Simulation summary

LAK on r²SCAN geometries gives a Zn atom (bonded to 4 O and 1 H; to 4 O without the defect; 1.93 Å from the defect) at an O vacancy holding one H (charge -1; as H on metal; the missing O was bonded to 2 In, 1 Ga and 1 Zn; nearest metals Ga at 1.8 Å, Zn at 1.9 Å, In at 2.3 Å, In at 3.5 Å and In at 3.6 Å) in amorphous InGaZnO4 (cooled at 270 K/ps) (remark: such values missed their lab check; a learned potential made the glass; metals trap two of the electrons, and in HSE06 such forms are almost never as stable as charge +1; includes a lasting rearrangement of the glass) an electric quadrupole interaction constant C_Q(⁶⁷Zn) of 34.4 MHz.